Computed values

1. CdSbP (space group C2, monoclinic): phonons at Γ and the response to a field (r2SCAN+rVV10) AMSET input static dielectric constant ε<sub>0</sub> 21.4, effective polar optical phonon energy 14 meV
2. chalcopyrite AgInS2 (space group I-42d): phonons at Γ and the response to a field (r2SCAN+rVV10) AMSET input static dielectric constant ε<sub>0</sub> 9.5, effective polar optical phonon energy 35 meV
3. BaAg2SnS4 (space group I222): phonons at Γ and the response to a field (r2SCAN+rVV10) AMSET input static dielectric constant ε<sub>0</sub> 11.5, effective polar optical phonon energy 23 meV
4. CaPb<sub>3</sub>Te<sub>4</sub> (space group Cmmm, orthorhombic), temperature: 600, carriers: holes, doping: 19: phonons at Γ and the response to a field (r2SCAN+rVV10) AMSET input static dielectric constant ε<sub>0</sub> 84.3, effective polar optical phonon energy 14 meV
5. BeTe (space group F-43m, cubic), temperature: 600, bands: hse06, carriers: electrons, doping: 19: phonons at Γ and the response to a field (r2SCAN+rVV10) AMSET input static dielectric constant ε<sub>0</sub> 8.1, effective polar optical phonon energy 62 meV
6. TlBiS<sub>2</sub> (space group R-3m, rhombohedral): phonons at Γ and the response to a field (r2SCAN) AMSET input static dielectric constant ε<sub>0</sub> 105.5, effective polar optical phonon energy 25 meV
7. Cu2GaAlSe4 (space group I-4): phonons at Γ and the response to a field (r2SCAN) AMSET input static dielectric constant ε<sub>0</sub> 10.2, effective polar optical phonon energy 34 meV
8. Y<sub>3</sub>GaS<sub>6</sub> (space group Cmc2<sub>1</sub>, orthorhombic), temperature: 900, carriers: electrons, doping: 19: phonons at Γ and the response to a field (r2SCAN+rVV10) AMSET input static dielectric constant ε<sub>0</sub> 12.5, effective polar optical phonon energy 39 meV
9. ordered CuGa<sub>0.5</sub>Al<sub>0.5</sub>Se<sub>0.5</sub>S<sub>1.5</sub> (space group P1, triclinic): phonons at Γ and the response to a field (r2SCAN) AMSET input static dielectric constant ε<sub>0</sub> 9.1, effective polar optical phonon energy 42 meV
10. antiperovskite Mg<sub>3</sub>AsN (space group Pm-3m, cubic): phonons at Γ and the response to a field (r2SCAN+rVV10) AMSET input static dielectric constant ε<sub>0</sub> 29.3, effective polar optical phonon energy 42 meV
11. Föppl-structure Li<sub>2</sub>O<sub>2</sub>: phonons at Γ and the response to a field (r2SCAN) AMSET input static dielectric constant ε<sub>0</sub> 8.6, effective polar optical phonon energy 71 meV
12. BaV<sub>2</sub>O<sub>6</sub> (space group Pbcn, orthorhombic): phonons at Γ and the response to a field (r2SCAN) AMSET input static dielectric constant ε<sub>0</sub> 21.3, effective polar optical phonon energy 54 meV
13. kesterite Cu<sub>2</sub>BeSnS<sub>4</sub>, temperature: 600, bands: hse06, carriers: holes, doping: 19: phonons at Γ and the response to a field (r2SCAN) AMSET input static dielectric constant ε<sub>0</sub> 10.8, effective polar optical phonon energy 39 meV
14. CdCu$_2$GeSeS$_3$ (space group No. 8): phonons at Γ and the response to a field (r2SCAN) AMSET input static dielectric constant ε<sub>0</sub> 11.6, effective polar optical phonon energy 28 meV
15. Mg2ZnBN3 (space group P63/mmc): phonons at Γ and the response to a field (r2SCAN) AMSET input static dielectric constant ε<sub>0</sub> 8.4, effective polar optical phonon energy 68 meV
16. MgCdTe2 (space group P-4m2): phonons at Γ and the response to a field (r2SCAN) AMSET input static dielectric constant ε<sub>0</sub> 8.8, effective polar optical phonon energy 24 meV